DFT results

bismuth scandate (C2/c) by G₀W₀@r2SCAN (with r2SCAN's spin-orbit coupling added) → computed least direct gap by G0W0 with spin-orbit coupling 4.28 eV, computed excess of the least direct gap over the band gap by G0W0 with spin-orbit coupling 0.18 eV
K2Si2S5 (C2/c) by G₀W₀@r2SCAN → computed least direct gap by G0W0 with spin-orbit coupling 5.43 eV, computed excess of the least direct gap over the band gap by G0W0 with spin-orbit coupling 0.00 eV
In2Si2O7 (C2/m) by G₀W₀@r2SCAN (with r2SCAN's spin-orbit coupling added) → computed least direct gap by G0W0 with spin-orbit coupling 5.81 eV, computed excess of the least direct gap over the band gap by G0W0 with spin-orbit coupling 0.06 eV
HgMg₄S₅ (C2/m) by G₀W₀@r2SCAN (with r2SCAN's spin-orbit coupling added) → computed least direct gap by G0W0 with spin-orbit coupling 4.16 eV, computed excess of the least direct gap over the band gap by G0W0 with spin-orbit coupling 0.63 eV
N₃ScY₂ (P3̄m1) by G₀W₀@r2SCAN (with r2SCAN's spin-orbit coupling added) → computed least direct gap by G0W0 with spin-orbit coupling 1.68 eV, computed excess of the least direct gap over the band gap by G0W0 with spin-orbit coupling 0.61 eV
Ga₂Se₅ (I4/m) by G₀W₀@r2SCAN (with r2SCAN's spin-orbit coupling added) → computed least direct gap by G0W0 with spin-orbit coupling 2.51 eV, computed excess of the least direct gap over the band gap by G0W0 with spin-orbit coupling 0.07 eV